Calculated properties

revTPSS run on ZrSnPtS₆ (P3m1, trigonal) finished: hole effective mass (harmonic mean over directions) = 1.697 m_0
rev-vdW-DF2 run on PbSnTe₂ (P1̄, triclinic) finished: hole effective mass (harmonic mean over directions) = 0.137 m_0; vs lab value: Pb0.50Sn0.50Te (alloy): hole mass 0.385 m_e (4.5e+20 carriers per cm³, 77 K, electric susceptibility mass, p-type, infrared reflectivity)